formula, symmetry, case, theory, calculated band gap [eV]
VNbCSi, R3m, -1.5% biaxial strain in the (0001) plane, PBE, 0.0